First-principles data

an extra Be atom in hydrogenated amorphous silicon nitride (SiN:H) with 20% H, charge 0, mean over cells by DD-PBE0 on r²SCAN geometries (remark: not checked against measurements; the glass is a bond-switching model; a lower path may be missing; may be too low, as a lower state was found; the guest binds to a flaw of the glass in some cells) => migration energy barrier to a distance of 10 Å, referenced to the lowest site 3.10 eV
amorphous Zn₂SiO₄ with one added Co atom, charge state q = +2, arithmetic mean over cells by PBEsol on r²SCAN geometries (remark: not checked against measurements; a learned potential made the glass) => migration energy barrier to a distance of 10 Å, referenced to the lowest site 1.67 eV
interstitial Au in a-SiN:H with 20 at.% H, charge state q = +1, arithmetic mean over cells by r²SCAN+rVV10 on r²SCAN geometries (remark: not checked against measurements; the glass is a bond-switching model; the guest binds to a flaw of the glass in some cells) => migration energy barrier to a distance of 10 Å, referenced to the lowest site 2.26 eV
amorphous Si₄O₅N₂ with one added Co atom, charge state q = +1, arithmetic mean over cells by HSE06 on r²SCAN geometries (remark: not checked against measurements; a learned potential made the glass) => migration energy barrier to a distance of 10 Å, referenced to the lowest site 1.61 eV
an extra Ag atom in amorphous InGaZnO4, charge +1, mean over cells by PBEsol on r²SCAN geometries (remark: not checked against measurements; a learned potential made the glass) => migration energy barrier to a distance of 10 Å, referenced to the lowest site 1.76 eV
interstitial Fe solute atom in hydrogenated amorphous silicon carbonitride SiCN:H (39% H), charge state q = 0, arithmetic mean over cells by DD-PBE0 on r²SCAN geometries (remark: not checked against measurements; the glass is a bond-switching model; charge or spin leaves the guest in some cells; an electronic state is unsure) => migration energy barrier to a distance of 10 Å, referenced to the lowest site 2.73 eV
amorphous InGaZnO₄ with one added Ni atom, charge state q = +2, arithmetic mean over cells by PBEsol on r²SCAN geometries (remark: not checked against measurements; a learned potential made the glass) => migration energy barrier to a distance of 10 Å, referenced to the lowest site 1.94 eV
extra La atom in organosilicate glass (SiCOH) with one methyl group to each Si, charge state q = +1, arithmetic mean over cells by r2SCAN meta-GGA (remark: not checked against measurements; the glass is a bond-switching model; a saddle is unconfirmed; a lower path may be missing; charge or spin leaves the guest in some cells) => migration energy barrier to a distance of 10 Å, referenced to the lowest site 3.34 eV